First-principles data

r2SCAN gives monoclinic Ag₂UO₂F₄ (space group C2/m) a U–O nearest-neighbor distance of 1.82 Å, a U–F nearest-neighbor distance of 2.23 Å and an Ag–O nearest-neighbor distance of 2.37 Å.
r2SCAN predicts that Cu5Zn2Si (space group I4/mmm) has a closest Cu–Cu contact distance of 2.50 Å, a Cu–Si nearest-neighbor distance of 2.50 Å and a Cu–Zn nearest-neighbor distance of 2.56 Å.
r2SCAN gives rhombohedral Mg₃Cu₂Al₇ intermetallic (space group R-3m) a Cu–Al nearest-neighbor distance of 2.49 Å, a closest Al–Al contact distance of 2.66 Å, a Mg–Cu nearest-neighbor distance of 3.11 Å and a Mg–Al nearest-neighbor distance of 3.12 Å.
r2SCAN predicts that tetragonal nickel indium telluride (Ni₃InTe₂) (space group I4/mmm) has a Ni–Te nearest-neighbor distance of 2.48 Å and a Ni–In nearest-neighbor distance of 2.66 Å.
r2SCAN+rVV10 gives La4PNTe2 (space group P2/m) a La–N nearest-neighbor distance of 2.71 Å, a La–P nearest-neighbor distance of 2.92 Å and a La–Te nearest-neighbor distance of 3.19 Å.
r2SCAN gives orthorhombic Li₆MgSn₂ intermetallic (space group Pnnm) a closest Li–Li contact distance of 2.66 Å, a Li–Mg nearest-neighbor distance of 2.74 Å and a Li–Sn nearest-neighbor distance of 2.79 Å.
r2SCAN+U gives tetragonal potassium strontium plutonium fluoride (K₂SrPuF₈) (space group I-4m2) a Pu–F nearest-neighbor distance of 2.28 Å, a Sr–F nearest-neighbor distance of 2.53 Å and a K–F nearest-neighbor distance of 2.63 Å.
r2SCAN gives TbB6 (space group Pm-3m) a closest B–B contact distance of 1.63 Å and a Tb–B nearest-neighbor distance of 3.00 Å.
r2SCAN gives monoclinic Ir₂Zn₅ intermetallic (space group C2/c) an Ir–Zn nearest-neighbor distance of 2.54 Å.
r2SCAN predicts that cubic scandium nickel germanide (Sc₃Ni₆Ge₂) (space group Im-3m) has a Ni–Ge nearest-neighbor distance of 2.38 Å and a Sc–Ni nearest-neighbor distance of 2.66 Å.
r2SCAN gives Li4PbRhO6 (space group C2) a Rh–O nearest-neighbor distance of 1.96 Å, a Li–O nearest-neighbor distance of 1.99 Å and a Pb–O nearest-neighbor distance of 2.18 Å.
r2SCAN+rVV10 gives KTlTeCl6 (space group P-31c) a Te–Cl nearest-neighbor distance of 2.56 Å, a K–Cl nearest-neighbor distance of 3.11 Å and a Tl–Cl nearest-neighbor distance of 3.15 Å.
r2SCAN+rVV10 gives triclinic NaHAt (space group P-1) a closest H–H contact distance of 0.75 Å and a Na–At nearest-neighbor distance of 3.23 Å.
r2SCAN predicts that RbCuPa2S5 (space group I4/mcm) has a Cu–S nearest-neighbor distance of 2.31 Å, a Pa–S nearest-neighbor distance of 2.73 Å and a Rb–S nearest-neighbor distance of 3.40 Å.
r2SCAN predicts that tetragonal Y₂Pd₂Ag intermetallic (space group P4/mbm) has a closest Pd–Pd contact distance of 2.81 Å, an Y–Pd nearest-neighbor distance of 2.82 Å and a Pd–Ag nearest-neighbor distance of 2.99 Å.
r2SCAN+rVV10 gives triclinic CuSe₆Cl₂ (space group P-1) a Cu–Cl nearest-neighbor distance of 2.25 Å and a closest Se–Se contact distance of 2.34 Å.
r2SCAN+rVV10 predicts that monoclinic Ca₄AsBr₅ (space group C2/m) has a Ca–As nearest-neighbor distance of 2.87 Å and a Ca–Br nearest-neighbor distance of 2.88 Å.
r2SCAN+rVV10 predicts that monoclinic ammonium metaarsenite (space group P2₁/c) has a N–H nearest-neighbor distance of 1.04 Å, a H–O nearest-neighbor distance of 1.70 Å and an As–O nearest-neighbor distance of 1.73 Å.
r2SCAN gives tetragonal LaTiPt₂Zn intermetallic (space group I-4m2) a Pt–Zn nearest-neighbor distance of 2.60 Å, a Ti–Pt nearest-neighbor distance of 2.60 Å and a La–Pt nearest-neighbor distance of 3.19 Å.
r2SCAN gives cubic rubidium strontium cobalt hydride (RbSrCoH₆) (space group F-43m) a Co–H nearest-neighbor distance of 1.55 Å, a Rb–H nearest-neighbor distance of 2.76 Å and a Sr–H nearest-neighbor distance of 2.76 Å.
r2SCAN predicts that Sr6Au2N3Cl (space group P-3m1) has a Sr–N nearest-neighbor distance of 2.60 Å, a Sr–Cl nearest-neighbor distance of 3.13 Å and a Sr–Au nearest-neighbor distance of 3.26 Å.
r2SCAN predicts that monoclinic strontium ruthenium nitride (Sr₈Ru₃N₈) (space group C2/m) has a Ru–N nearest-neighbor distance of 1.81 Å and a Sr–N nearest-neighbor distance of 2.60 Å.
r2SCAN+rVV10 gives tetragonal barium platinum selenide (Ba₂PtSe) (space group P4/mmm) a Ba–Pt nearest-neighbor distance of 3.24 Å and a Ba–Se nearest-neighbor distance of 3.24 Å.
r2SCAN+rVV10 predicts that monoclinic PdSiSe₃ (space group C2/m) has a Si–Se nearest-neighbor distance of 2.28 Å and a Pd–Se nearest-neighbor distance of 2.45 Å.